We ran r2SCAN+rVV10 on a surface Ga atom (bonded to 3 N, and to O of the adsorbate; 0.1 Å below the adsorbate-free surface's top heavy atom) beside reacted MoO2Cl2 (split into ClMoO2 (on Ga and N) and Cl (on Ga)) on GaN(10-10) (clean surface) (adsorbate coverage of 1.01 per nm²) (remark: other products may be lower) and found that its Ga-N bond length (min) is 1.83 Å, its distance from Ga to its farthest bonded N neighbor is 1.95 Å and its d(Ga–O_ads) is 1.95 Å.